Formula & Space group & Functional & Result \\
\hline
Cs$_{2}$PaS$_{3}$ (cesium protactinium sulfide) & #12 & r2SCAN+rVV10 shifted to the HSE06 gap & n(589 nm, E ⊥ ab) 2.09; refractive index at 589 nm for light polarized along b 2.13; index of refraction for a-polarized light (589 nm) 2.13 \\
C9H6O & P212121 & r2SCAN+rVV10 shifted to the HSE06 gap & index of refraction for a-polarized light (589 nm) 1.55; refractive index at 589 nm for light polarized along b 1.87; index of refraction along c at a wavelength of 589 nm 2.53 \\